crystal; symmetry; case; theory; remark; ΔE_sub [eV]
Na5InO4; #59; F_{O} defect (site 1 of 2), 1 in 16; DFT (LDA); doubtful: it includes the strain energy of another functional's geometry; -0.69
K2B2ZrO6; R-3m; Cs substituting for K, 1 in 8; DFT-HSE06; doubtful: it includes the strain energy of another functional's geometry; 0.57
BaSb2B2O7; R32; Hg substituting for B, 1 in 6; r²SCAN+D3(BJ)-ATM; -; 7.46
Cu3AsS4; #121; O_{S} defect, 1 in 16; r²SCAN+D3(BJ)-ATM; doubtful: it includes the strain energy of another functional's geometry; -0.47